Calculated properties

DFT (PBEsol) run on Mn3Pd11 (C2/m) finished: formation energy = -0.14 eV atom⁻¹
PBEsol+DMFT run on TiCuPt3Al (Amm2) finished: maximum long-time d-shell magnetic moment in the paramagnetic phase = 0.114 μ_B, largest instantaneous d-electron local moment = 1.542 μ_B, mass enhancement m*/m = 1.056
r2SCAN+D3(BJ) run on Bi6Se4S2Te3 (C2/m) finished: theoretical direct gap E_g,dir = 1.160 eV
DFT (PBEsol) run on Ba2BiH (P4/nmm) finished: frequency of the lowest Γ-point optical mode (negative values denote imaginary frequencies) = 37.65 cm^-1
SCAN+rVV10 run on Nb2MoReSe8 (P3m1), (0001) in-plane biaxial strain of -1% finished: volume per atom = 21.0 Å³ per atom
DFT (PBEsol) run on YRh2Si2 (I4/mmm) finished: near-Fermi-level density of states (DOS, window half-width ≈ 0.4 eV) = 0.431 states/eV per atom, Γ-point frequency of the computational cell's topmost phonon branch = 455.1 cm^-1
vdW-DF-C09 run on Nb4W5 (I4/mmm), +3.6% [110] uniaxial strain, lateral dimensions fixed finished: near-Fermi-level density of states (DOS, window half-width ≈ 0.2 eV) = 0.602 states/eV per atom
PET-MAD-S 1.6 (machine-learned potential) run on Sr2YBiO2Te3 (Cm), +2.4% biaxial strain in the (001) plane finished: volume per atom = 29.1 Å³ per atom
hybrid DFT (HSE06) run on K2H2Te (C2/c) finished: theoretical energy gap = 4.09 eV
DFT (r2SCAN) run on SrGaTaSe5 (C2/c) finished: formation energy = -1.09 eV atom⁻¹
WC run on Y2SiGe (Amm2) finished: volume per atom = 21.6 Å³ per atom
revTPSS run on IrRuO3 (Pm-3m) (remark: doubtful) finished: magnetization M = 0.34 μB per atom
PET-OMat-S (machine-learned potential) run on TiMoN2 (P63/mmc) finished: bulk modulus = 310 GPa
SevenNet-0 (machine-learned potential) run on Pt3Rh2Al (Cmmm) finished: formation energy = -0.41 eV atom⁻¹
SevenNet-0+D3(BJ) (machine-learned potential) run on B2S2O9 (C2), +1% biaxial strain in the (001) plane finished: volume per atom = 11.0 Å³ per atom
DFT (r2SCAN) run on RhPdNi2Ge2 (P4mm), +1.5% uniaxial strain along [100], other dimensions held finished: theoretical energy gap = 0.00 eV